vdW-DF-C09 run on Pd2Te3 (P-3m1), neutral vacancy on the palladium sublattice (V(Pd)) (7-fold site), 30 atoms/cell finished: density of states within about 0.4 eV of the Fermi level = 0.535 states/eV per atom
HSE06+D3(BJ) run on TaSn3S8 (C2/m), free-standing 2D crystal, 2 monolayers finished: calculated band gap = 0.0 eV
HSE06 run on CrPtNi3 (010) surface (C2/m), slab thickness = 5.4 Å finished: density of states within about 0.2 eV of the Fermi level = 0.672 states/eV per atom
rVV10 run on hexagonal mercury oxide, iron substitutional on mercury (Fe(Hg)), 1 in every 12 substituted finished: substitution energy = -1.2 eV
HSE06 run on Ta3As (I-4) finished: density of states within about 0.4 eV of the Fermi level = 0.424 states/eV per atom
r2SCAN0 run on LaYScAlO6 (R3) (remark: doubtful: it includes the strain energy of another functional's geometry) finished: energy of mixing from LaSc2AlO6 and LaY2AlO6 in the R3 structure = 58.02 meV/atom
r2SCAN+D3(BJ) run on InGaSeTe (P63mc), free-standing 2D crystal, layer number N = 1 finished: cleavage energy = 0.3 J/m2
TM run on Sc2SeSTe (Cm) (remark: doubtful) finished: electron effective mass = 0.49 m_e
PBEsol run on CdSnAsSb (I212121), neutral cadmium on the antimony site (Cd(Sb)), 32-atom simulation cell, with respect to the elemental phases finished: formation energy = 1.0 eV
r2SCAN run on CoAlCl6, neutral vacancy on the aluminum sublattice (V(Al)) in a sheet, 32 atoms/cell (remark: doubtful: the run may have ended in a false, metastable or unconverged electronic or spin state) finished: calculated widest gap near the Fermi level = 0.930 eV, calculated gap between filled and empty levels = 0.178 eV
r2SCAN run on Tl2ZnF4 (001) surface (I4/mmm), slab thickness = 20.7 Å finished: electron affinity = 2.1 eV
PET-MAD-S 1.6 (machine-learned potential) run on Rh2PtCuAl8 (C222), neutral Cu-on-Pt antisite, 48-atom cell, from the pure elements finished: formation energy = 1.9 eV
r2SCAN run on InGa2BAs4 (11-20) surface (R3m), slab thickness = 9.8 Å finished: calculated band gap = 0.8 eV
HSE06 run on La2Ni2Sn (P4/mbm) (remark: doubtful: it includes the strain energy of another functional's geometry) finished: formation energy = -0.6 eV/atom
PBEsol run on Sc4AgCu (P4/mmm) finished: transverse speed of sound in a polycrystal = 2.580 km/s, elastic Debye temperature = 316.1 K
rMS-RPBEl run on AuBi2Sb (11-20) surface (R-3m), slab thickness = 10.7 Å finished: calculated band gap = 0.0 eV
PBEsol run on Pt7Ag5 (100) surface (P2/m), slab thickness = 17.8 Å finished: calculated band gap = 0.0 eV
HSE06 run on TiV3O8 (Pm) finished: calculated gap between filled and empty levels = 2.257 eV, largest spin moment on one atom = 0.823 μB
PBEsol run on Sr2LaTe3, (11-20)-oriented film, approximately 9 Å thick, {110} in cubic notation, with calcium replacing the outermost strontium finished: work function = 3.1 eV
WC run on Ag2HgSiS2Se2 (C2), tellurium substitutional on selenium (Te(Se)), 1 in every 8 substituted (remark: doubtful: it includes the strain energy of another functional's geometry) finished: substitution energy = 0.5 eV
r2SCAN run on CsCl-type SmTl (110) surface, slab thickness = 5.5 Å finished: magnetic moment = 3.1 μB/atom
PBEsol run on La2Pt3Al4Sn (P-4m2) finished: density of states within about 0.4 eV of the Fermi level = 0.590 states/eV per atom
r2SCAN+rVV10 run on InGa2AlO6 (100) surface (C2/c), slab thickness = 9.3 Å (remark: doubtful: it includes the strain energy of another functional's geometry) finished: surface energy = 1.4 J/m2
TM run on Ga2AlAsSe3 (Cm), Hg substituting for Al, 1 in 6 (remark: doubtful: the run may have ended in a false, metastable or unconverged electronic or spin state) finished: largest spin moment on one atom = 0.112 μB
HSE06 run on W4Mo3 (C2/m) finished: density of states within about 0.2 eV of the Fermi level = 0.361 states/eV per atom
LDA run on InAlS2 (Pnma) (remark: doubtful: it includes the strain energy of another functional's geometry) finished: formation energy = -0.9 eV/atom
HSE06 run on Au4Cu (I4/mmm) (remark: doubtful) finished: density of states within about 0.4 eV of the Fermi level = 0.212 states/eV per atom
SevenNet-l3i5 (machine-learned potential) run on MgCoZn12 (C2/m) (remark: without LO-TO splitting) finished: highest zone-center phonon = 244 cm-1
PBEsol run on GaAl3P2As2 (Amm2) finished: hole mass (harmonic mean over directions) = 0.256 m_e, shear modulus (Hill average) = 43.69 GPa, Young's modulus (Hill average) = 110.6 GPa, Poisson's ratio (Hill average) = 0.266, Vickers hardness (empirical estimate) = 6.597 GPa, longitudinal speed of sound in a polycrystal = 6.265 km/s
optB86b-vdW run on cotunnite hafnium dioxide (Pnma), tin substitutional on hafnium (Sn(Hf)), 1 in every 8 substituted finished: calculated widest gap near the Fermi level = 2.796 eV, calculated gap between filled and empty levels = 2.796 eV [experimental value: undoped HfO2 (monoclinic, P21/c): band gap 5.7 eV]
r2SCAN run on CaZrV2O8 (I-4m2) finished: elastic constant C44 = 48.13 GPa, Poisson's ratio (Hill average) = 0.328, longitudinal speed of sound in a polycrystal = 7.559 km/s, transverse speed of sound in a polycrystal = 3.824 km/s, elastic Debye temperature = 547.8 K
HSE06 run on Gd2S3-type scandium(III) oxide (100) surface (Pnma), slab thickness = 8.4 Å finished: surface energy = 0.7 J/m2